Computed values

Cu(P(CH3)3)Cp + H2O2 thermal ALD process for Cu on Cu(111), doses: 10 Pa for 2 s then 100 Pa for 10 s, with 5 s purges by a mean-field microkinetic model on r2SCAN+rVV10//rev-vdW-DF2 (worse than guessing on published processes) (remark: this model missed its lab check; the precursor already loosens a ligand as it lands; the model has no sink for the precursor's carbon, so any that stays limits growth; saturation is unsure, as dense layers rebuild the surface) => lowest temperature of the ALD window (scanned from 50 to 400 °C) 250 °C
thermal ALD of TiSi2 on Si/Ti-terminated C54-TiSi2(131) (axes a < b < c) from TiI4, then SiH2I2, doses: 10 Pa for 2 s then 100 Pa for 10 s, with 5 s purges by a mean-field microkinetic model on r2SCAN+rVV10//rev-vdW-DF2 (worse than guessing on published processes) (remark: this model missed its lab check; some by-products' volatility is assumed; saturation is unsure, as dense layers rebuild the surface) => lowest temperature of the ALD window (scanned from 50 to 400 °C) 375 °C, highest temperature of the ALD window (scanned from 50 to 400 °C) 400 °C
MoBr4/Si3H8 thermal ALD process for MoSi2 on Si-terminated hexagonal MoSi2(10-11), doses: 10 Pa for 2 s then 100 Pa for 10 s, with 5 s purges by a mean-field microkinetic model on r2SCAN+rVV10//rev-vdW-DF2 (worse than guessing on published processes) (remark: this model missed its lab check; growth from the precursor alone may be false; some by-products' volatility is assumed; saturation is unsure, as dense layers rebuild the surface; a dose's limit may be the assumed depth at some temperatures) => lowest temperature of the ALD window (scanned from 50 to 400 °C) 275 °C
thermal-mode ALD W on W(110) (precursor: W(CH3)6, co-reactant: H2O2), doses: 10 Pa for 2 s then 100 Pa for 10 s, with 5 s purges by a mean-field microkinetic model on r2SCAN+rVV10//rev-vdW-DF2 (worse than guessing on published processes) (remark: this model missed its lab check; the model has no sink for the precursor's carbon, so any that stays limits growth; saturation is unsure, as dense layers rebuild the surface) => lowest temperature of the ALD window (scanned from 50 to 400 °C) 250 °C